Calculated properties

extra oxygen atom in an interstitial position near the boundary between HfO2 (amorphous) and WS2 (monolayer), z = 3.7 Å into a-HfO2 (z = 0 at interface 2), nearest bonded atoms 2 Hf at q = 0 and 4 Hf at q = -2 by HSE06+D3(BJ) (remark: one site in one model; a metastable level; the defect moves or rebonds away from this site; its depth differs with its charge; this method missed its lab check) -> 0/-1 transition energy above the valence-band top of single-layer WS2 1.47 eV, (0/-1) CTL below the CBM of monolayer WS2 0.60 eV, (0/-1) charge transition level above the a-HfO2 VBM 2.77 eV, conduction band minimum of amorphous HfO2 minus the (0/-1) charge transition level 2.79 eV